Computed values

According to rev-vdW-DF2, rhombohedral C4Ge3Si7 [R3m, no. 160] has a N(E) within ~0.4 eV of E_F of 0.238 states/eV per atom.
According to r2SCAN meta-GGA, monoclinic GeO8TiZr2 [Cm, no. 8] (at 10 GPa) has a CBM effective mass of 2.20 m0.